Simulation summary

Task: estimate the AFQMC on cohesion (against r2SCAN+rVV10) result for Na2SiP2 (Ibam).
Answer: change in cohesive energy on going from DFT to auxiliary-field QMC -0.05 eV atom⁻¹

Task: estimate the HSE06+D3 result for Tl2CN2 (P-1).
Answer: theoretical direct gap Eg^dir 2.54 eV, theoretical density 7.53 g/cm^3 and E_compound − E_competing phases 196 meV/atom

Task: estimate the r2SCAN+DMFT at 600 K with a fixed double counting, paramagnetic result for PrCoB (P4/nmm) (remark: 4f levels left out; 4f moments left out).
Answer: charge gap of the paramagnetic DMFT solution 0.0 eV, mass renormalisation factor within DMFT 1.04, equal-time local moment from DMFT 1.385 μB and DMFT local moment m_loc on long timescales 0.05 μB

Q: What does r2SCAN meta-GGA give for Mn2Pd3 (Cmmm)?
A: The largest atomic magnetic moment is 4.14 μB, the spontaneous magnetization is 0.00 T, the magnitude of the spin polarisation of the Fermi-level density of states is 0.00 % and the lowest energy among non-FM spin configurations, referenced to FM is -140 meV per magnetic atom.
As measured, Mn0.80Pd1.20 (alloy, CuAuI type, P4/mmm) has an ordered moment of 4.2 μB (for Mn, 298 K, neutron diffraction).

Task: estimate the AFQMC on the volume (with the RPA's size correction) result for hexagonal CsMgCl3 (P6_3/mmc).
Answer: AFQMC bulk modulus 18.9 GPa, AFQMC atomic volume 27.28 Å³ per atom and relative change in cell volume on going from DFT to auxiliary-field QMC -4.4 %

Q: What does r2SCAN+DMFT at 600 K with a fixed double counting give for L21 Co2FeGa?
A: The magnetic-ion character at the poorer band edge in DMFT, set to 0 if gapless or if a wide band determines the gap is 0.00 % and the DMFT average long-lived local moment per Fe atom is 2.61 μB.

Task: estimate the r2SCAN+rVV10 result for the (001) facet of InGaAlSb3 (Imm2).
Answer: surface energy 0.79 J m⁻²

Task: estimate the diffusion Monte Carlo on cohesion (with LDA's fixed nodes, against r2SCAN) result for K2NaH2IO6·4H2O (P-1).
Answer: cohesive energy correction ΔE_coh from diffusion quantum Monte Carlo -0.02 eV atom⁻¹